Calculated properties

## GaAlNAs (space group P3m1)
PBEsol results
lattice constant a: 3.564 Å
cell parameter along the c axis: 11.80 Å